a Si dangling bond backed by two C and one N near the nitrided SiO2/4H-SiC(11-20) interface (0.6 Å into the 4H-SiC from interface 2, total charge +1, reaction: Si-H + H on an anion → bare Si + H2) was studied in r²SCAN (remark: one path at one site in one model; the same calculation in HSE06 missed its lab check), where its energy of the transition state relative to the neutral dangling bond alone, H2 in the gas and a hole at the valence edge of 4H-SiC equals -0.82 eV and its energy of the final state relative to the neutral dangling bond alone, H2 in the gas and a hole at the valence edge of 4H-SiC equals -1.14 eV.